Formula & Case & Method & Remark & Result \\
\hline
an NbOI2-type monolayer of NbOBr2 & at +4% strain along the metal-oxygen chain axis with the other axis held, relaxed from a polar start & DFT-r2SCAN & not checked against measurements & valence band maximum relative to the vacuum above -5.915 eV; conduction band minimum relative to the vacuum above -4.467 eV \\
O$_3$* dissociation to O$_2$* + O* at the (111) surface of platinum & - & harmonic transition-state theory on optB88-vdW//rev-vdW-DF2 & the same calculation in rev-vdW-DF2 missed its lab check on barriers; it probably has a faster way to split & log10 of the forward rate constant in s⁻¹ (200 °C) 11.5; log10 of the forward rate constant in s⁻¹ (300 °C) 11.7; log10 of the forward rate constant in s⁻¹ (400 °C) 11.8; log10 of the backward rate constant in s⁻¹ (300 °C, per site at unit coverages) -1.5; log10 of the reaction probability per collision from the gas (300 °C) 0.0 \\